First-principles data

With DFT-r2SCAN, we obtain for alpha-Si₃N₄ (shear strain of +5.4% between the [0001] and [11-20] directions) a strain energy of 13.14 meV atom⁻¹ and a τ_shear of 7.484 GPa.
Calculations on Cu₂CdSnTe₄ [I-42m, tetragonal] (uniaxial [110] strain of +3%) with vdW-DF2 yield a strain energy of 3.603 meV atom⁻¹ and an axial stress under uniaxial loading (tensile positive) of 1.118 GPa.
With SevenNet-l3i5 (machine-learned potential), we obtain for V₁₁Mo [Immm, orthorhombic] (uniaxially strained by +1.5% along [010], zero transverse strain) a strain energy of 2.375 meV atom⁻¹ and an axial stress under uniaxial loading (tensile positive) of 3.671 GPa.
Calculations on U₃Sb₄ [I-43d, cubic] (+2.4% isotropic strain within the (111) plane) with PET-OMat-S+D3(BJ) (machine-learned potential) yield a strain energy of 10.64 meV atom⁻¹ and a mean in-plane stress (negative in compression) of 2.694 GPa.
With MACE-MPA-0 (machine-learned potential), we obtain for UCoAl₄ [P-62m, hexagonal] (uniaxial [0001] strain of +3%) a strain energy of 6.604 meV atom⁻¹ and an axial stress under uniaxial loading (tensile positive) of 4.341 GPa.
With PET-OMAD-S (machine-learned potential), we obtain for Lu₃Ru₂Al [P4/mmm, tetragonal] (-2.4% isotropic strain within the (001) plane) a strain energy of 11.65 meV atom⁻¹ and a mean in-plane stress (negative in compression) of -3.944 GPa.
With EAM (force field), we obtain for FePt₆Ni [P4/mmm, tetragonal] (+1% isotropic strain within the (001) plane) a strain energy of 2.140 meV atom⁻¹ and a mean in-plane stress (negative in compression) of 2.420 GPa.
Calculations on AuNiSn [P-62m, hexagonal] (+0.8% isotropic strain within the (11-20) plane) with PET-OMAD-S (machine-learned potential) yield a strain energy of 0.598 meV atom⁻¹ and a mean in-plane stress (negative in compression) of 0.702 GPa.
With MS1, we obtain for W [Pm-3n] (-0.5% uniaxial strain along [110]) a strain energy of 0.461 meV atom⁻¹ and an axial stress under uniaxial loading (tensile positive) of -1.698 GPa.
Calculations on InGa₆P₄Sb₃ [Cm, monoclinic] (uniaxial [010] strain of +1.5%) with SevenNet-l3i5 (machine-learned potential) yield a strain energy of 1.305 meV atom⁻¹ and an axial stress under uniaxial loading (tensile positive) of 1.113 GPa.
Calculations on ordered RuAs₁.₅P₀.₅ [Pm, monoclinic] (+2.4% isotropic strain within the (001) plane) with PET-OMAD-S (machine-learned potential) yield a strain energy of 17.76 meV atom⁻¹ and a mean in-plane stress (negative in compression) of 7.143 GPa.
With PET-OMat-S (machine-learned potential), we obtain for CoNiAl₃ [Imm2, orthorhombic] (-0.5% isotropic strain within the (100) plane) a strain energy of 0.465 meV atom⁻¹ and a mean in-plane stress (negative in compression) of -1.149 GPa.
Calculations on Ba2Si3O8 [P21] (+0.75% biaxial strain in the (001) plane) with DFT-r2SCAN yield a strain energy of 0.572 meV atom⁻¹ and a mean in-plane stress (negative in compression) of 0.778 GPa.
Calculations on chalcopyrite CuGaS₂ (-1.2% isotropic strain within the (110) plane) with DFT-PBEsol yield a strain energy of 3.239 meV atom⁻¹ and a mean in-plane stress (negative in compression) of -1.987 GPa.
With rVV10, we obtain for C₁₀H₁₀O₂S₂ [C2/c, monoclinic] (-1.5% isotropic strain within the (010) plane) a strain energy of 0.545 meV atom⁻¹ and a mean in-plane stress (negative in compression) of -0.596 GPa.
Calculations on ZnIn4P4Se [R3m] (+2.4% biaxial strain in the (0001) plane, other dimensions held) with PET-OMat-S (machine-learned potential) yield a strain energy of 12.21 meV atom⁻¹ and a mean in-plane stress (negative in compression) of 2.980 GPa.
With PET-OMat-S (machine-learned potential), we obtain for HfTiMoPd [P4mm, tetragonal] (+2.4% isotropic strain within the (001) plane) a strain energy of 15.19 meV atom⁻¹ and a mean in-plane stress (negative in compression) of 5.731 GPa.
Calculations on Ti₆ZnSn [P4/mmm, tetragonal] (-1.5% isotropic strain within the (001) plane) with DFT-r2SCAN yield a strain energy of 4.393 meV atom⁻¹ and a mean in-plane stress (negative in compression) of -2.620 GPa.
With MACE-MPA-0 (machine-learned potential), we obtain for Fe₆PtPd [Fm-3m, cubic] (uniaxial [001] strain of +1.5%) a strain energy of 0.414 meV atom⁻¹ and an axial stress under uniaxial loading (tensile positive) of 0.785 GPa.
Calculations on Bi₂GeO₅ [Cmc2₁, orthorhombic] (uniaxially strained by -3.6% along [010], zero transverse strain) with MACE-MPA-0 (machine-learned potential) yield a strain energy of 7.752 meV atom⁻¹ and an axial stress under uniaxial loading (tensile positive) of -4.658 GPa.
Calculations on CeBiTe [P4/nmm] (-4.5% biaxial strain in the (100) plane, other dimensions held) with MACE-MPA-0 (machine-learned potential) yield a strain energy of 43.63 meV atom⁻¹ and a mean in-plane stress (negative in compression) of -5.390 GPa.
With PET-MAD-S 1.6 (machine-learned potential), we obtain for SiO₂ [Cc, monoclinic] (shear strain of +4.5% between the [010] and [001] directions) a strain energy of 2.702 meV atom⁻¹ and a τ_shear of 1.217 GPa.
Calculations on ordered Mg₀.₄Hg₀.₄Zn₀.₂Te [I-4m2, tetragonal] (+1% isotropic strain within the (001) plane) with SevenNet-l3i5 (machine-learned potential) yield a strain energy of 0.743 meV atom⁻¹ and a mean in-plane stress (negative in compression) of 0.344 GPa.
Calculations on GaAl₂As₃ [P3m1, trigonal] (+3.6% isotropic strain within the (0001) plane) with DFT-PBEsol (remark: doubtful: two programs disagree under PBEsol) yield a strain energy of 27.24 meV atom⁻¹.
With PET-OMat-S (machine-learned potential), we obtain for In4Al2Sb3As3 [P-4m2] (-1.2% biaxial strain in the (001) plane) a strain energy of 1.865 meV atom⁻¹ and a mean in-plane stress (negative in compression) of -0.818 GPa.
Calculations on FeNb2S6 [Cm] (+1.6% uniaxial strain along [010], other dimensions held) with r2SCAN+D3(BJ) yield a strain energy of 2.501 meV atom⁻¹ and an axial stress under uniaxial loading (tensile positive) of 2.714 GPa.
With MACE-MPA-0 (machine-learned potential), we obtain for Co₂Ag₃Al₂ [C2/m, monoclinic] (-0.8% isotropic strain within the (001) plane) a strain energy of 0.482 meV atom⁻¹ and a mean in-plane stress (negative in compression) of -0.641 GPa.
Calculations on ordered Hf₀.₅Ti₀.₅S₁.₅Se₀.₅ [Pm, monoclinic] (+1.5% biaxial (100) strain at constant perpendicular cell length) with r2SCAN+D3(BJ) yield a strain energy of 4.726 meV atom⁻¹ and a mean in-plane stress (negative in compression) of 2.501 GPa.
With DFT-r2SCAN, we obtain for Au₈Ag [I4/mmm, tetragonal] (uniaxial [110] strain of -0.5%) (remark: doubtful: the k-mesh, or the interpolation on it, may be too coarse) a strain energy of 0.185 meV atom⁻¹ and an axial stress under uniaxial loading (tensile positive) of -0.706 GPa.
Calculations on MoPd₄Ag [Pmmm, orthorhombic] (+2.4% isotropic strain within the (010) plane) with EAM (force field) yield a strain energy of 4.457 meV atom⁻¹ and a mean in-plane stress (negative in compression) of 1.718 GPa.
Calculations on NiZn₂O₄ [Imma, orthorhombic] (-2.25% isotropic strain within the (010) plane) with DFT-PBEsol yield a strain energy of 10.22 meV atom⁻¹ and a mean in-plane stress (negative in compression) of -6.596 GPa.
With DFT-PBEsol, we obtain for CuC₂N₃ [Pnma, orthorhombic] (-2% isotropic strain within the (001) plane) a strain energy of 1.284 meV atom⁻¹ and a mean in-plane stress (negative in compression) of -0.535 GPa.